Calculated properties

Calculations on Ni5PdSi3 [Amm2] with r2SCAN (remark: doubtful: the cell and its end members may not have kept one structure) yield a Pd2Si–Ni2Si mixing energy (P-62m endmembers as reference) of 52.33 meV/atom.